DFT results

zirconium palladium oxide (ZrPd2O6) in P-31m / MACE-MPA-0 (machine-learned potential) / energy of formation: -1.41 eV per atom
Rb2Ga2SeTe3 in C2 / PBEsol / energy of formation: -0.70 eV per atom
PdNiIn2 intermetallic in P4/mmm / r2SCAN / energy of formation: -0.34 eV per atom
BAl4As5 in I-4 / AM05 / energy of formation: -0.26 eV per atom
In2BC2 in I4/mmm / r2SCAN / energy of formation: 0.69 eV per atom
VHg2 intermetallic in I4/mmm / HSE06 (remark: doubtful: the cell isn't fully relaxed) / energy of formation: 0.02 eV per atom
Cs3AuI2 in I4/mmm / r2SCAN+rVV10 / energy of formation: -1.37 eV per atom
hafnium niobium gallium nitride (Hf3NbGa2N2) in P3m1 / SevenNet-0 (machine-learned potential) / energy of formation: -1.05 eV per atom
HgZn3S3Te in R3m / N12 (remark: doubtful: it includes the strain energy of another functional's geometry) / energy of formation: -0.45 eV per atom
Ta4SiC2As in P-6m2 / r2SCAN / energy of formation: -0.64 eV per atom
cesium indium scandium sulfide (Cs2InScS4) in P-3m1 / PBEsol / energy of formation: -1.34 eV per atom
cadmium scandium nitride (CdSc3N) in Pm-3m / SCAN / energy of formation: -1.20 eV per atom
LaLuSbTe in R3m / PBEsol / energy of formation: -1.30 eV per atom
Zr8Pt2AgAu in I4/mmm / rev-vdW-DF2 (remark: doubtful: it includes the strain energy of another functional's geometry) / energy of formation: -0.52 eV per atom
barium titanium nitride (BaTiN2) in I-42d / r2SCAN+SOC / energy of formation: -1.47 eV per atom
Co2NiAl3 intermetallic in C2/m / PBEsol / energy of formation: -0.44 eV per atom
Nb2Pt intermetallic in P4/nmm / rev-vdW-DF2 / energy of formation: -0.38 eV per atom
hafnium titanium nitride (Hf2TiN2) in R-3m / OFR2 / energy of formation: -1.62 eV per atom
ordered EuS0.25Te0.75 in C2/m / HSE06 / energy of formation: -2.01 eV per atom
potassium gallium aluminum oxide (K2GaAlO4) in I-4 / r2SCAN / energy of formation: -2.42 eV per atom
calcium zirconium hydride (CaZrH6) in Fm-3m / HSE06 / energy of formation: -0.07 eV per atom
YScCu2Te4 in P2/m / optPBE-vdW / energy of formation: -0.85 eV per atom
iron nickel boride (Fe3NiB2) in Fmm2 / r2SCAN / energy of formation: -0.23 eV per atom
Ga7NP6 in I-4m2 / LDA (remark: doubtful: it includes the strain energy of another functional's geometry) / energy of formation: -0.37 eV per atom
lithium niobium oxide (Li3NbO4) in I4/mmm / optB88-vdW / energy of formation: -2.68 eV per atom
TaRu3 intermetallic in P6_3/mmc / r2SCAN / energy of formation: -0.19 eV per atom
copper palladium phosphide (CuPdP) in F-43m / SCAN / energy of formation: -0.23 eV per atom
Ga4In2PSb5 in P3m1 / LDA / energy of formation: -0.11 eV per atom
potassium barium antimonide (KBaSb) in F-43m / PET-MAD-S 1.6 (machine-learned potential) / energy of formation: -1.01 eV per atom
barium lead telluride (BaPb2Te3) in P-3m1 / rVV10+SOC / energy of formation: -0.79 eV per atom
VWCu2 in Cmmm / PBEsol / energy of formation: 0.23 eV per atom
TiMoCN in R-3m / PBEsol / energy of formation: -0.79 eV per atom